Calculated properties

The V_{O}–H_{i} complex in tetragonal O4 Si1 Zr1 [I41/amd] (charge 0, spin 1/2, about Cs symmetry, nucleus: H with 1 Si at 1.47 Å and 1 Zr at 2.36 Å, part of the defect, 2.81 Å from the atom with the most spin) was studied in HSE06 (remark: this charge is never the stable one), where its isotropic ¹H hyperfine coupling a equals -5.19 MHz, its axial ¹H hyperfine coupling b (A∥ = a + 2b) equals 10.5 MHz, its net spin on the atom (in its Voronoi cell) equals 0.139 electrons, its net s spin on the atom (in its PAW sphere) equals -0.001 electrons and its net p spin on the atom (in its PAW sphere) equals 0.006 electrons.
Within HSE06, the N_{O}–H_{i} complex in cubic Y2O3 (charge +1, spin 1/2, about C1 symmetry, nucleus: H with 1 N at 1.04 Å and 3 Y at 2.43 to 2.66 Å, part of the defect, 1.04 Å from the atom with the most spin) (remark: this charge is never the stable one) is found to have an isotropic ¹H hyperfine coupling a of -45.3 MHz, an axial ¹H hyperfine coupling b (A∥ = a + 2b) of 24.7 MHz, a net spin on the atom (in its Voronoi cell) of 0.047 electrons, a net s spin on the atom (in its PAW sphere) of -0.011 electrons and a net p spin on the atom (in its PAW sphere) of 0.007 electrons.